We ran r²SCAN on the (112) surface of SrPdGe3 (I4mm) and found that its surface energy is 0.78 J/m².

We ran r²SCAN on the (013) surface of Ca2Cu2Ga (Immm) and found that its surface energy is 0.90 J/m².

We ran r²SCAN+rVV10 on the (11-20) surface of K2Si (R-3m) and found that its surface energy is 0.33 J/m².

We ran r²SCAN on the (010) surface of K2Cu5Te5 (Cmcm) and found that its surface energy is 0.26 J/m².

When the (104) surface of Sc2Ni3P4 (P-4m2) (non-spin-polarized) is calculated with r²SCAN, the surface energy is 1.29 J/m².

We ran r²SCAN on the (001) surface of Sn7TaW8O32 (P1) and found that its surface energy is 0.60 J/m².

We ran r²SCAN+rVV10 on the (110) surface of Cu2ZnSiTe2Se2 (C2) and found that its surface energy is 0.51 J/m².

We ran r²SCAN+rVV10 on the (112) surface of AgCdInS3 (Cm) and found that its surface energy is 0.58 J/m².

We ran r²SCAN on the (111) surface of UVC2 (Pnma) and found that its surface energy is 2.41 J/m².

When the (10-12) surface of CaMgS2 (P3m1) is calculated with r²SCAN, the surface energy is 0.60 J/m².

When the (10-10) surface of Zn2Ga2O5 (P63/mmc) is calculated with r²SCAN, the surface energy is 0.98 J/m².

We ran r²SCAN on the (01-1) surface of Li13Ni9O22 (P-1) and found that its surface energy is 1.24 J/m².

When the (011) surface of CoNi3Si4 (Pm) (non-spin-polarized) is calculated with r²SCAN, the surface energy is 1.84 J/m².

When the (301) surface of Mo8BrF47 (I4mm) is calculated with r²SCAN+rVV10 (remark: perhaps lowered by a distortion), the surface energy is 0.04 J/m².

We ran r²SCAN on the (10-10) surface of Ca3Ga3NbSi2O14 (P321) and found that its surface energy is 1.01 J/m².

We ran r²SCAN on the (111) surface of Cu3In2GaSe6 (C2) and found that its surface energy is 0.44 J/m².

We ran r²SCAN+rVV10 on the (011) surface of Sr2BeO3 (Cmce) and found that its surface energy is 0.96 J/m².

When the (10-12) surface of HoGa3 (P63/mmc) is calculated with r²SCAN, the surface energy is 1.09 J/m².

We ran r²SCAN on the (10-1) surface of PdSn7W8O32 (C2) (remark: perhaps lowered by a distortion) and found that its surface energy is 0.67 J/m².

When the (201) surface of tin diselenide (I4/mcm) is calculated with r²SCAN+rVV10, the surface energy is 0.32 J/m².

When the (210) surface of SmZn (Pm-3m) is calculated with r²SCAN, the surface energy is 1.19 J/m².

When the (0001) surface of HfTiZnN (P63mc) is calculated with r²SCAN, the surface energy is 1.81 J/m².

We ran r²SCAN on the (10-11) surface of ZnGeTeO6 (P321) and found that its surface energy is 1.04 J/m².

We ran r²SCAN on the (001) surface of Sc10C3Sb4 (I4/mmm) and found that its surface energy is 0.59 J/m².

We ran r²SCAN on the (10-11) surface of La3Mn2Sb3O14 (R-3m) (remark: may be polar) and found that its surface energy is 1.08 J/m².

We ran r²SCAN on the (110) surface of Sr2Bi (I4/mmm) and found that its surface energy is 0.60 J/m².

When the (20-1) surface of Hf3Ni4As4 (Pm) (no spin) is calculated with r²SCAN, the surface energy is 1.53 J/m².

We ran r²SCAN on the (100) surface of VMnGa5 (Cmmm) and found that its surface energy is 1.17 J/m².

We ran r²SCAN on the (22-3) surface of Mg8Ga16Si8As31P (Cm) and found that its surface energy is 0.73 J/m².

When the (010) surface of Sc3ZrN4 (Cmmm) is calculated with r²SCAN, the surface energy is 1.47 J/m².

When the (11-20) surface of CuCoO2 (P63/mmc) (non-spin-polarized) is calculated with GGA-PBEsol, the surface energy is 1.60 J/m².

When the (151) surface of TiGeSi (Cmcm) is calculated with r²SCAN, the surface energy is 1.40 J/m².